DFT results

IGZO (InGaZnO4) (P2/m), nearest-neighbor Al_Ga–Vac_O pair, Ga and Zn ordered in rows, charge 0, on the O site with 2 Ga at 1.88 to 2.15 Å and 2 Zn at 1.97 Å, atom: Ga with 4 O at 1.95 to 2.23 Å, 1.6 Å from the defect
functional: PBEsol ΔSCF on r2SCAN geometries
remark: such values missed their lab check, which had only other elements
Ga 2p core-level shift relative to the perfect crystal: -0.31 eV